PET-MAD-S 1.6 (machine-learned potential) run on monoclinic ScInN2 [C2/m], (010) surface plane, d_slab = 6.4 Å finished: γ_surf = 2.2 J/m2
PBE+D3(BJ) run on trigonal Ga2SeS [P3m1], nanosheet, 1 ML finished: cleavage energy = 0.3 J/m2
optB88-vdW run on monoclinic HfTiCl8 [P2], S_Cl (site 4 of 4), sublattice concentration 1/24 finished: total spin moment per cell = 1 Bohr magnetons, highest spin moment of any atom = 0.767 Bohr magnetons
PBEsol run on Mg4AsBr5 [P-62m] finished: elastic constant C33 = 73.21 GPa, elastic constant C44 = 14.79 GPa, highest phonon frequency at q = 0 for the cell used in the calculation = 301.7 cm⁻¹, Poisson's ratio ν_H in the Hill approximation = 0.356